crystal	space group	system	functional	result
intermetallic LiIn₂Ga₄ (311)	Fmmm	-	r2SCAN	E_vac − EF 4.09 eV
sodium silver tin sulfide (NaAgSnS₃)	Cc	-	r2SCAN	heat of formation -0.64 eV atom⁻¹
lanthanum thorium arsenide (La₃Th₂As₅)	I4/mmm	-	r2SCAN+rVV10	theoretical density 7.38 g cm⁻³; energy relative to competing phases 12 meV atom⁻¹; atomization energy per atom 5.81 eV atom⁻¹; DOS at the Fermi level 0.35 per eV per atom
scandium zirconium titanium boride (ScZrTiB₆)	P6̄m2	-	r2SCAN	theoretical density 4.77 g cm⁻³; energy relative to competing phases 23 meV atom⁻¹; atomization energy per atom 6.74 eV atom⁻¹; DOS at the Fermi level 0.18 per eV per atom
MgHg2Cd2Se5	I-4m2	-	r2SCAN	r2SCAN λep at a hole doping of 0.1 h⁺/atom 0.23; r2SCAN ωln for hole doping of 0.1 per atom 5.3 meV; anisotropic Tc at a doping of 0.1 holes per atom (r2SCAN) 0.0 K; r2SCAN-calculated critical temperature for superconductivity at a hole doping level of 0.1 per atom 0.0 K
12H AlON polytypoid (Al₆O₃N₄)	P6₃/mmc	-	a symmetry test for piezoelectricity	(e31,f²/ε)_max 0.0 GPa; piezoelectric d coefficient for hydrostatic loading 0.0 pC/N; maximum shear-mode piezoelectric charge coefficient 0.0 pC/N; max. thickness-shear k² 0.0 %
Ba₂MgB₂O₆	R3̄m	-	r2SCAN0	magnetization M 0.00 μB/atom
lithium ruthenium phosphide (LiRuP)	P4/nmm	-	PBEsol	K0 87 GPa
lutetium gallium oxide (LuGaO₃)	P6₃/mmc	-	r2SCAN	V/N 11.9 A^3/atom
β-LiAl	Fd-3m	spin-orbit: if heavy	r2SCAN	Allen–Dynes logarithmic average frequency 21.7 meV; product λ⟨ω²⟩ of EPC constant and mean square phonon frequency in r2SCAN, with any SOC correction 180 meV²
(SF₃)(BF₄) (trifluorosulfonium tetrafluoroborate)	Pnma	-	BSE on r2SCAN	linear dichroism at the S 1s absorption edge 2.02 Mb; BSE depth of the lowest-energy S K-edge XAS peak below the CBM 7.4 eV
Hg(IO₃)₂ (mercury(II) iodate)	P2₁/c	-	r2SCAN+rVV10	K0 49 GPa